Calculated properties

RbNa2NpCl6 (R3); r2SCAN+U; Np local moment: 3.71 Bohr magnetons
thallium magnesium uranium telluride Tl4MgU3Te8 (R-3m); r2SCAN+rVV10; U local moment: 2.57 Bohr magnetons